DFT results

- BiSb3Te6, sheet: HSEsol ionisation energy 5.47 eV
- Co2NiSi6 (No. 164), (11-20) face, film thickness 7.5 Å: GGA-PBE density of states within about 0.2 eV of the Fermi energy 0.537 states/eV per atom
- β-silicon nitride, (0001) face, film thickness 7.3 Å: GGA-PBE (remark: doubtful: it includes the strain energy of another functional's geometry) specific surface energy 2.71 J/m^2 [lab value: Si3N4 (phase not stated): mean surface energy = 1.8 J/m² (clean powder surface)]
- gallium arsenide (No. 36), Si_{Ga} center, (10-10)-oriented, in-plane biaxial strain of +1%, 1 of 16 sites doped: WC calculated maximum gap around the Fermi energy 0.209 eV, calculated energy gap between occupied and unoccupied states 0.000 eV [lab value: undoped GaAs (phase not stated): band gap = 1.42 eV (298 K, direct, intrinsic)]
- ordered Sn0.5Si0.5C (No. 156): MACE-MPA-0+D3(BJ) (machine-learned potential) E_form 0.31 eV/atom
- FeCoN (No. 31): GGA-PBE density of states within about 0.2 eV of the Fermi energy 0.977 states/eV per atom, spin polarisation near the Fermi level -13.11 %, maximum local spin moment 1.610 μ_B
- FeNiB2 (No. 31), neutral Va_{B} center (next to 2 B, 3 Fe and 4 Ni), 32-atom host supercell, chemical potentials taken from the elemental phases: r2SCAN meta-GGA (remark: doubtful: it includes the strain energy of another functional's geometry) formation enthalpy 0.53 eV
- Se2S (C2): PBE+D3(BJ) average electron effective mass 0.19 m0